Simulation summary

Within DFT-PBE, Pt2Ni2GeSi3 (Pm) (-0.8% biaxial strain in the (010) plane) is found to have a theoretical band gap of 0.00 eV. Zn2SeTe (P2, #3) was studied in HSE06@PBE, where its theoretical band gap equals 1.29 eV. Experimentally, ZnSe0.5Te0.5 (alloy, F-43m) has a band gap of 2.12 eV.